Simulation summary

formula & symmetry & case & functional & result \\
\hline
V6TcRh & I4/mmm & (116) surface & r2SCAN meta-GGA & WF 4.3 eV \\
triclinic Ta₄Bi₁₁AgO₂₈ & No. 1 & - & HSE06 hybrid DFT & volumetric mass density 9.05 g/cc \\